Calculated properties

MgTlO6Br (P312, No. 149)
functional: r2SCAN
calculated density: 6.479 g cm⁻³
nearest-neighbor distance averaged over all atoms: 1.874 Å
lattice parameter a: 5.068 Å
unit-cell edge length c: 4.662 Å
mean bond length between the Br site and its 6 nearest neighbours: 1.795 Å

PtAl7 (C2/m, No. 12)
functional: TM
DOS within ~0.2 eV of EF: 0.334 states/eV per atom

Sr4Ir2Pt2CN3 (Fmmm, No. 69)
functional: MACE-MPA-0 (machine-learned potential)
bulk elastic modulus: 83 GPa

ordered CaGa2Se2.5S1.5 (P1, No. 1)
functional: PBEsol
remark: doubtful
CBM effective mass: 0.39 m_0

MgHfZnGa (Pmmm, No. 47)
functional: PBEsol
remark: without LO-TO splitting
highest optical phonon frequency at Γ: 296 cm⁻¹

Hf2PtS4Se2 (P3m1, No. 156)
functional: rVV10
heat of formation: -1.2 eV per atom

copper(I) tetracyanoborate (CuBC4N4) (P-43m, No. 215), biaxially strained by -2.4% in the (111) plane
functional: N12
min. optical phonon freq. at Γ (imag. as negative): 78.72 cm⁻¹
ε∞ (isotropic average): 2.993
n_avg (long-wavelength limit, mean over directions): 1.730
Δn (ne − no): 0.026

Mg3In2Se6 (R3, No. 146)
functional: PBEsol
V/N: 28 Å3/atom

Ca4SeSF4 (Cmmm, No. 65)
functional: HSE06
V/N: 17 Å3/atom

ordered W0.5Mo0.5Pt (Pmmm, No. 47), in the unit cell of WMoRh2
functional: HISS
calculated E_gap: 0.0 eV

Ag2Cu5Al (I4/mmm, No. 139), in the unit cell of Ag2Zn5Al
functional: PBEsol
calculated E_gap: 0.0 eV

MoWO5 (Amm2, No. 38)
functional: PET-MAD-S 1.6 (machine-learned potential)
bulk elastic modulus: 219 GPa

Cd4SSeTe2 (P-42m)
functional: LDA
bulk elastic modulus: 52 GPa

ordered In0.2Al0.8Sb0.2As0.8 (R3m, No. 160), biaxially strained by +0.5% in the (11-20) plane
functional: PET-OMAD-S (machine-learned potential)
E_strained − E_unstrained: 0.438 meV atom⁻¹
mean in-plane normal stress in the tension-positive convention: 0.577 GPa

Zr2PdSb3 (P-4m2, No. 115)
functional: PET-MAD-S 1.6 (machine-learned potential)
heat of formation: -0.7 eV per atom

InGa3S4Te2 (Cm)
functional: r2SCAN
remark: doubtful
harmonic average of the effective mass of holes over crystal directions: 1.944 m_0